Calculations on monoclinic GaIn2NaBr4 (space group P2/m) with OFR2 yield a directionally averaged hole effective mass (harmonic mean) of 0.264 mₑ. With mBEEF, we obtain for monoclinic Al2GaScN4 (space group Pm) a directionally averaged hole effective mass (harmonic mean) of 2.705 mₑ. Calculations on cubic In4SbP3 (space group P-43m) with r2SCAN meta-GGA yield a directionally averaged hole effective mass (harmonic mean) of 0.091 mₑ, a highest zone-center phonon frequency of the computed cell of 300.0 cm-1 and a mixing energy relative to InP and InSb in the F-43m structure of 44.90 meV atom⁻¹. Calculations on trigonal HgCd5Te6 (space group P31m) with DFT-LDA (remark: doubtful: the gap is so narrow that the bands may be inverted) yield a directionally averaged hole effective mass (harmonic mean) of 0.073 mₑ. With N12, we obtain for trigonal W2TiO8 (space group P-3m1) a directionally averaged hole effective mass (harmonic mean) of 4.010 mₑ. Calculations on rhombohedral YKSSe (space group R3m) with LMBJ yield a directionally averaged hole effective mass (harmonic mean) of 0.725 mₑ. Calculations on orthorhombic Mg5SSe4 (space group Immm) with r2SCAN meta-GGA yield a directionally averaged hole effective mass (harmonic mean) of 0.600 mₑ. With DFT (PBEsol), we obtain for monoclinic BeCd2MgSe4 (space group Pm) a directionally averaged hole effective mass (harmonic mean) of 0.339 mₑ, a shear modulus (VRH average) of 18.75 GPa, an E_VRH of 50.40 GPa, a ν_H of 0.344 and a longitudinal wave velocity of the polycrystalline aggregate of 4.029 km s⁻¹.